DFT results

When Cd₂Ga₂Sn₃ [P-1, #2] is calculated with DFT (PBEsol) (remark: without LO-TO splitting), the ω_max(Γ) is 140 cm-1. When phenacite-type Ge₃N₄ (applied [1-100]–[11-20] shear of +3.6%) is calculated with hybrid DFT (HSE06), the effective mass of electrons is 0.27 m₀. When Gd₂NBi [P4/nmm, #129] is calculated with SevenNet-l3i5 (machine-learned potential) (remark: without LO-TO splitting), the ω_max(Γ) is 484 cm-1. We ran DFT (r2SCAN) on IrCu₁₁ [C2/m, #12] and found that its volume is 11.7 Å3/atom. When MgLuCu₂ [Fm-3m, #225] is calculated with DFT (PBEsol), the calculated band gap is 0.00 eV. When K₂NaLaF₆ [I4/m, #87] ((001) in-plane biaxial strain of -1.5%) is calculated with hybrid DFT (HSE06), the lattice parameter along the a axis is 6.205 Å, the c lattice constant is 9.244 Å, the mass per unit volume is 3.305 g/cm^3, the average distance from each atom to its closest neighbor is 2.390 Å, the d_min(K–first shell) is 2.765 Å and the first-shell K bond distance (max.) is 2.765 Å. When Ba2UZnO6 [Fm-3m] (+4.5% biaxial strain in the (001) plane) is calculated with hybrid DFT (HSE06), the calculated band gap is 3.54 eV. We ran PET-OMat-S (machine-learned potential) on TiPtGe [P-43m, #215] and found that its volume is 18.8 Å3/atom. When Hg4ZnSeTe4 [R3m] (-1% uniaxial strain along [0001]) is calculated with DFT (r2SCAN), the lattice parameter along the a axis is 4.546 Å, the c lattice constant is 55.00 Å, the mass per unit volume is 7.373 g/cm^3, the average distance from each atom to its closest neighbor is 2.732 Å, the d_min(Hg–first shell) is 2.666 Å and the first-shell Hg bond distance (max.) is 2.834 Å. When K₄Na₂SbBi [P-6m2, #187] (-1.2% strain applied along the [1-100] axis) is calculated with PBE0, the calculated minimum vertical band gap is 1.210 eV. When B1 MgS is calculated with hybrid DFT (HSE06), the calculated band gap is 3.79 eV. We ran DFT (r2SCAN) on BaFe₃O₄ [Cmmm, #65] (remark: doubtful) and found that its net magnetic moment μ is 1.32 Bohr magnetons per atom. When SrPdBr₆ [R-3, #148] is calculated with DFT (PBEsol) (remark: doubtful), the static k value is 11.2. We ran DFT (PBEsol) on BaAgPO₄ [P-42c, #112] and found that its volume is 19.2 Å3/atom. When PdSe₂ [P2₁/c, #14] ((010) in-plane biaxial strain of -1%) is calculated with r²SCAN+rVV10, the ΔE vs. the undeformed cell is 1.690 meV per atom and the average in-plane normal stress (+ tensile, − compressive) is -1.204 GPa. We ran M05-2X on C₁₈H₁₀Cl₂O₂S₂ [P2₁/c, #14] and found that its calculated minimum vertical band gap is 4.270 eV. We ran rSCAN on TiNbMo₃Al₃ [Pmm2, #25] (applied [100]–[001] shear of +3%) and found that its average DOS within approximately ±0.2 eV of the Fermi level is 0.629 states/eV per atom. When Ba₂La₂O₅ [P2₁/c, #14] is calculated with SCAN, the median optical transition energy is 8.591 eV. We ran SevenNet-l3i5 (machine-learned potential) on Mg₂Al [P2₁/m, #11] and found that its volume is 20.9 Å3/atom. When CeGa [Cmcm, #63] ((001) in-plane biaxial strain of -2%) is calculated with rMS-RPBEl, the net magnetic moment μ is 0.54 Bohr magnetons per atom. We ran DFT (PBEsol) on V2Cr2Al5 [Immm] (+2% biaxial strain in the (001) plane, other dimensions held) and found that its average distance from each atom to its closest neighbor is 2.597 Å and its first-shell V bond distance (max.) is 2.939 Å. We ran DFT (r2SCAN) on Zr4VN5 [R-3m] and found that its mass per unit volume is 7.075 g/cm^3, its average distance from each atom to its closest neighbor is 2.236 Å, its lattice parameter along the a axis is 3.200 Å, its c lattice constant is 38.58 Å and its mean bond length between the V site and its 6 nearest neighbours is 2.167 Å. We ran rev-vdW-DF2 on Sr₂GaSe₄ [P2₁/c, #14] and found that its effective mass of electrons is 0.66 m₀. We ran AM05 on ordered Ta₀.₅Nb₀.₅CoSi₂ [P-4m2, #115] and found that its enthalpy of formation is -0.42 eV/atom. When Rb₂Se₅ [C2/m, #12] is calculated with r²SCAN+D3(BJ), the hole effective mass (harmonic mean over directions) is 0.494 m₀. When InSiTe₃ [C2/m, #12] is calculated with r²SCAN+D3(BJ), the enthalpy of formation is -0.29 eV/atom. When CaLiGa3 [I-4m2] is calculated with DFT-LDA, the volume is 18.5 Å3/atom. We ran DFT-LDA on rock-salt ScN [Fm-3m, #225] and found that its average DOS within approximately ±0.2 eV of the Fermi level is 0.034 states/eV per atom. When 6H-BaRuO₃ is calculated with DFT (PBEsol), the enthalpy of formation is -1.94 eV/atom. When SrB2S4 [R-3] (+2% biaxial strain in the (0001) plane) is calculated with hybrid DFT (HSE06), the calculated band gap is 4.03 eV. We ran hybrid DFT (HSE06) on Hf4ZrSnN8 [Amm2] (+2.4% uniaxial strain along [010]) and found that its calculated band gap is 1.09 eV. When Ni₂Co₃Ru₅ [Amm2, #38] (ordered Amm2 structure with 40% unlike-atom pairs) is calculated with OFR2, the net magnetic moment μ is 0.53 Bohr magnetons per atom.